carborundum (P63mc), at T = 300 K by r2SCAN => frequency below which heat is carried (50%) 185 cm-1, frequency below which heat is carried (90%) 350 cm-1